DFT results

According to r²SCAN+D3(BJ), TaPtS4 (space group P2/m, no. 10) has a d_min(Pt–first shell) of 2.419 Å and a longest Pt bond length in the first coordination shell of 2.422 Å.
At the r²SCAN+D3(BJ) level, Pt5Se9Te (space group Cm) shows a d_min(Pt–first shell) of 2.510 Å and a longest Pt bond length in the first coordination shell of 2.650 Å.